DFT results

compound; system; method; remark; result
process Mo(NH3)Br4(a) → Mo(HBr)(NH2)Br3(a) on a β-Mo2N(001) slab terminated by Mo/N; -; r²SCAN+rVV10//rev-vdW-DF2; "the same calculation in rev-vdW-DF2 missed its lab check; may include the slab's own magnetism"; activation barrier relative to the adsorbed reactant 1.59 eV
α-cristobalite SiO2(101) with 4.9 single silanols per nm²; "reaction O-AlMe(OiPr)* + H2O → O-Al(OH)(OiPr)* + CH4 (co-reactant's ligand exchange; following O-H* + AlMe2(OiPr) → O-AlMe(OiPr)* + CH4; the grafted Al is bonded to one O and one OH of the surface), 1.63 nm² cell"; r²SCAN+rVV10; -; "d(H–C) at the TS (bond formed) 1.51 Å; d(Al–O) at the TS (bond formed) 1.89 Å; TS bond length of the O–H bond that is cleaved 1.14 Å; TS bond length of the Al–C bond that is cleaved 2.13 Å; lower bound on ν_imag at the transition state 1018 1/cm"
gaseous Mo(NMe2)3; name: tris(dimethylamido)molybdenum; r²SCAN-D4//ωB97X-D3(BJ); "not checked against measurements; an electronic state is unsure"; vertical IE 6.55 eV
bare α-Al2O3(0001); "F atom (in C2F3O2; bonded to C; one of 2 alike) of reacted CF3COOH (split into C2F3O2 (on Al) and H (on O)), coverage 0.73 per nm²"; r²SCAN ΔSCF on r²SCAN+rVV10 geometries; "not checked against measurements; other products may be lower"; "F 1s BE shift (reference: F attached to C in CF3COOH vapor) -0.56 eV; F 1s binding-energy shift excluding final-state relaxation, relative to F bound to C in gaseous CF3COOH 0.41 eV; screening term in ΔEB(F 1s) relative to C-bound F in CF3COOH(g) -0.97 eV"
hydroxylated (-111) surface of monoclinic ZrO2 with 4.5 bridging OH groups per nm²; band of the symmetric C-H stretch of CH3 bonded to Si (3 modes per cell) at the reacting site after the step O-H* + SiMe3(NMe2) → O-SiMe3* + HNMe2, 1.3 nm² cell; r²SCAN+rVV10; "such values missed their lab check in r2SCAN+rVV10; the product may have lower forms"; "lowest harmonic normal-mode frequency within the band 2998 1/cm; highest harmonic frequency in the band 3008 1/cm"
amorphous InGaZnO4 generated with a cooling rate of 270 K/ps; "O atom (bonded to 2 In and 2 Ga; 2.66 Å from the defect) at an O vacancy holding one H (charge +1; as H on metal; the missing O was bonded to 1 In and 3 Zn; nearest metals Zn at 1.9 Å, Zn at 2.3 Å, In at 2.6 Å, Zn at 2.9 Å and Ga at 3.2 Å)"; DFT-r2SCAN; "such values missed their lab check; a learned potential made the glass; includes a lasting rearrangement of the glass"; "¹⁷O quadrupole coupling constant (C_Q) 3.87 MHz; asymmetry parameter of the nuclear quadrupole interaction 0.47"
Mo substituting for one Ni atom at a depth of 4.0 Å in Ni/Si-terminated NiSi(111); axes b < a < c; RPBE on rescaled rev-vdW-DF2 geometries; the same calculation in rev-vdW-DF2 missed its lab check on pure metals; incorporation energy of Mo in place of Ni with respect to crystalline Mo and ferromagnetic crystalline Ni 1.29 eV
Si(100)-(2×1) with the dangling bond of every dimer atom saturated by one H; reacted RuO4 (split into O2Ru (on Si) and 2 × O (on Si)), coverage 0.85 per nm²; r²SCAN on r²SCAN+rVV10 geometries; other products may be lower; ΔVL on adsorption with respect to the adsorbate-free substrate 0.19 eV
free-standing HfO2 slab (parent phase: antipolar orthorhombic Pbca, orientation: (210), cation layers: 3); indexed on a 10.0 × 5.2 × 5.0 Å cell, bare; HSE06 on r²SCAN+rVV10 geometries; "not checked against measurements; it may have no barrier to the lower form; only metastable"; "surface energy σ (mean of both faces) 1.87 J/m²; E_rel (reference: bulk monoclinic P21/c) 1470.6 meV per cation; magnitude of the vacuum-level step across the film 0.03 eV"
rocksalt MgO; C_{O} center, charge +3, spin 1/2, about Cs symmetry, nucleus: C with 2 O at 1.43 Å and 4 Mg at 1.97 to 2.40 Å, part of the defect and with the most spin; DFT-HSE06; this charge is never the stable one; "¹³C Fermi contact term a 115 MHz; anisotropic ¹³C HFC A_aniso (A∥ = A_iso + 2A_aniso) 75.9 MHz; net spin within the atom's Voronoi cell 0.619 electrons; spin-up minus spin-down s occupation in the atom's PAW sphere 0.029 electrons; local p-channel spin population (PAW-sphere projection) 0.384 electrons"
gaseous CoHF2; name: difluorohydridocobalt; PBE0-D3(BJ)//ωB97X-D3(BJ); "not checked against measurements; not a one-electron transition, so may not be a spectrum's first strong band"; E(neutral) − E(anion) at the anion's equilibrium geometry 3.74 eV
the gas-phase dissociative ionization e⁻ + AlHMeCl → AlHCl + CH3⁺ + 2 e⁻; -; CCSD(T)//ωB97X-D3(BJ); not checked against measurements; reaction threshold energy from thermochemistry at 0 K 13.34 eV